Simulation summary

CoSi₂(111) without adsorbates, its outer trilayer consisting of one Co plane between two Si planes, surface Co atom (bonded to 7 Si, and to In of the adsorbate; 0.5 Å below the adsorbate-free surface's top heavy atom) beside intact adsorbed InCl3, areal coverage of 0.91 per square nanometer / PBEsol ΔSCF on r2SCAN+rVV10 geometries (remark: its lab check passed, but had no case like this; at best metastable, as a reacted form is lower) / Co 2p3/2 binding energy shift relative to the substrate peak: -0.02 eV
pristine Co(0001), surface Co atom (bonded to 9 Co, and to C of the adsorbate; 0.2 Å above the adsorbate-free surface's top heavy atom; one of 2 alike) beside reacted W(CO)6 (split into C5O5W (on Co) and CO (on Co)), areal coverage of 1.19 per square nanometer / PBEsol ΔSCF on r2SCAN+rVV10 geometries (remark: its lab check passed, but had no case like this; other products may be lower; about the mean of a spin-split line) / Co 2p3/2 binding energy shift relative to the substrate peak: -0.21 eV